{"formula": "YCu₂In₃", "sg": "P6/mmm", "xc": "r²SCAN", "Y-4d N(EF) per eV per Y atom": 0.90, "Cu-3d N(EF) per eV per Cu atom": 0.065, "In-5s N(EF) per eV per In atom": 0.070, "In-5p N(EF) per eV per In atom": 0.18}
{"formula": "PbEuI4", "sg": "P2/m", "xc": "HSE", "theoretical band gap Eg [eV]": 2.7}
{"formula": "Pd3Au2Zn", "sg": "Cmmm", "xc": "r²SCAN", "stiffness matrix element C11 [GPa]": 264, "stiffness matrix element C12 [GPa]": 79.5, "stiffness matrix element C13 [GPa]": 146, "stiffness matrix element C22 [GPa]": 254, "stiffness matrix element C23 [GPa]": 157, "stiffness matrix element C33 [GPa]": 180}
{"formula": "Ba₂CrNpS₆", "sg": "C2/m", "xc": "r2SCAN shifted to the HSE06 gap", "RI (long-wavelength limit)": 3.06, "high-frequency dielectric constant ε∞": 9.38, "n(589 nm)": 2.94, "zero-frequency electronic birefringence Δn(0)": 0.051, "birefringence at 589 nm": 0.204, "threshold energy for direct absorption of 1 per micrometer [eV]": 1.13}
{"formula": "Pt₂CuGe", "sg": "Cmcm", "xc": "r²SCAN", "formation energy from the elements [eV per atom]": -0.3}
{"formula": "La₂NiPtC", "sg": "P4/mmm", "xc": "r²SCAN", "ε2^inter(3 eV)": 9.7, "ε2^inter(5 eV)": 7.8}
{"formula": "Ba₂MnZrO₆", "sg": "Fm3̄m", "xc": "r2SCAN+U", "ΔE to next VB (same spin) [eV]": 0.00}
{"formula": "CaLaNi₁₀", "sg": "Pmmm", "xc": "r²SCAN", "density of states at the Fermi level [per eV per atom]": 0.73}
{"formula": "Mg4Rh", "sg": "I4/m", "xc": "r²SCAN", "Rh-4d N(EF) per eV per Rh atom": 0.36}
{"formula": "ZnAs", "sg": "Imm2", "xc": "r²SCAN", "L* value": 75, "a* value": -5, "CIELAB yellow-blue coordinate b*": 13, "metric chroma C*ab": 14}
{"formula": "YZr5Al3", "sg": "P63/mcm", "xc": "r²SCAN", "real part of the dielectric function at 633 nm": 4.7, "ε2 at 633 nm": 19}
{"formula": "La₄Ir₈P₇", "sg": "P2₁/m", "xc": "r²SCAN", "average QTAIM atomic volume of La [Å^3]": 19.4, "average QTAIM atomic volume of Ir [Å^3]": 19.3, "average QTAIM atomic volume of P [Å^3]": 15.2}
{"formula": "Fr₂NaNpCl₆", "sg": "Fm3̄m", "xc": "HSE", "theoretical band gap Eg [eV]": 3.8}
{"formula": "Nd₃Co₃Ga", "sg": "Cmcm", "xc": "r²SCAN", "density of states at the Fermi level [per eV per atom]": 0.69}
{"formula": "Sc₆PtAg₅", "sg": "Immm", "xc": "r²SCAN", "width of the hyperbolic frequency range [eV]": 0.00, "mean ε2 over 800–2500 nm (interband only, no Drude term)": 20}
{"formula": "CeHo₃S₆", "sg": "P2₁/m", "xc": "r²SCAN", "CBM effective mass [m_0]": 0.78}
{"formula": "SrCa₂Ir", "sg": "Cmcm", "xc": "r²SCAN", "L* value": 76, "a* value": 1, "CIELAB yellow-blue coordinate b*": 4, "metric chroma C*ab": 4}
{"formula": "HfTaIr₆", "sg": "P4/mmm", "xc": "r²SCAN", "hafnium 5d occupation number per atom": 3.1, "centroid of the occupied Hf 5d PDOS (EF = 0) [eV]": -3.45, "tantalum 5d occupation number per atom": 3.9, "centroid of the occupied Ta 5d PDOS (EF = 0) [eV]": -3.64, "iridium 5d occupation number per atom": 7.9, "centroid of the occupied Ir 5d PDOS (EF = 0) [eV]": -3.30}
{"formula": "Rh₃As₂", "sg": "P2₁/m", "xc": "r²SCAN", "formation energy from the elements [eV per atom]": -0.4}
{"formula": "NaBiCo₂F₈", "sg": "Cmmm", "xc": "r2SCAN+U shifted to the HSE06 gap", "threshold energy for direct absorption of 1 per micrometer [eV]": 5.49, "theoretical absorption onset relative to the band gap [eV]": 0.59, "threshold energy for direct absorption of 10 per micrometer [eV]": 6.13, "coefficient of direct absorption for 589 nm light [per μm]": 0.00, "ideal solar conversion efficiency of a 0.5 micron thick PV cell without phonon-assisted absorption [%]": 0.0}
{"formula": "Nb₆VCu", "sg": "I4/mmm", "xc": "r²SCAN", "Cu quadrupolar coupling magnitude [MHz]": 5.98, "maximum copper nuclear quadrupole resonance (NQR) frequency [MHz]": 2.99}
{"formula": "chalcostibite-type CuSbSe₂", "xc": "HSE", "theoretical Eg (direct) [eV]": 1.30, "bandgap calculated with spin–orbit coupling (SOC) [eV]": 1.16, "theoretical smallest same-k valence-to-conduction gap with SOC [eV]": 1.21, "experiment": "optical gap 1.05 eV"}
{"formula": "LiAgIn2Se4", "sg": "I-4", "xc": "r2SCAN+rVV10 shifted to the HSE06 gap", "ordinary-ray index of refraction at a wavelength of 589 nm": 2.82, "refractive index along the c axis at 589 nm": 2.79}
{"formula": "BaZrSe₃", "sg": "Pnma", "xc": "r2SCAN+rVV10", "electron effective mass along b [m_0]": 0.23, "electron m* (∥ a) [m_0]": 0.49, "electron effective mass along c [m_0]": 0.53}
{"formula": "Pt2NiSn", "sg": "P4/mmm", "xc": "r²SCAN", "absolute local spin moment on Ni including SOC [Bohr magnetons]": 0.48}
{"formula": "Mg₂Ir₃Al₉", "sg": "Cmcm", "xc": "r²SCAN", "Ir-5d N(EF) per eV per Ir atom": 0.28, "Al-3p N(EF) per eV per Al atom": 0.28}
{"formula": "Sc₂RhPt₉", "sg": "P4/mmm", "xc": "r²SCAN", "remark": "metallic, and in good metals electrons carry most of the heat", "B/G": 2.51, "longitudinal sound velocity vL [km/s]": 4.50, "transverse sound velocity [km/s]": 2.29, "mean sound velocity vm [km/s]": 2.57, "Debye temperature [K]": 307, "minimum phonon thermal conductivity [W/(m·K)]": 0.81}
{"formula": "Ir₄InSn₆", "sg": "I4̄2m", "xc": "r²SCAN", "closest Ir–Sn contact distance [Å]": 2.60, "closest Ir–In contact distance [Å]": 3.13}
{"formula": "La₂PtAu₃Zn₄", "sg": "P4̄m2", "xc": "r²SCAN", "(ρλ)_max (worst transport axis) [×10⁻¹⁶ Ω m²]": 30.1}
{"formula": "La₃MgCo₈", "sg": "R3m", "xc": "r²SCAN", "magnetization [T]": 0.17, "degree of spin polarisation at the Fermi energy [%]": -35}
{"formula": "Ga₂SnI₈", "sg": "C2/m", "case": "119Sn Mössbauer effect", "xc": "r2SCAN+rVV10", "Sn isomer shift relative to CaSnO₃ or SnO₂ [mm/s]": 4.05, "quadrupole splitting (QS) at the Sn site [mm/s]": 0.15, "electric field gradient Vzz at Sn [×10²¹ V/m²]": -1.74, "asymmetry parameter of the electric field gradient at Sn": 0.59}
{"formula": "Ni₃RhPt₄", "sg": "I4/mmm", "xc": "r²SCAN", "average QTAIM atomic volume of Ni [Å^3]": 9.9, "average QTAIM atomic volume of Rh [Å^3]": 13.8, "average QTAIM atomic volume of Pt [Å^3]": 16.2}